Computed values

crystal, symmetry, method, result
SrAu2, Imma, r2SCAN, V_zz(Au) 20.3 ×10²¹ V/m²; electric field gradient asymmetry η at the gold nucleus 0.14
Y5S4, R-3m, r2SCAN, G 35.4 GPa; modulus of elasticity 93.0 GPa; Poisson's ratio ν 0.32; elastic anisotropy index Aᵁ 0.08